[vdW-DF3-opt2] BrClLi₄O (Cmcm): energy of mixing from Li4OBr2 and Li4OCl2 in the I4/mmm structure = 5.715 meV/atom
[vdW-DF3-opt2] Br₃ClLi₈O₂ (Amm2): energy of mixing from Li4OBr2 and Li4OCl2 in the I4/mmm structure = 3.564 meV/atom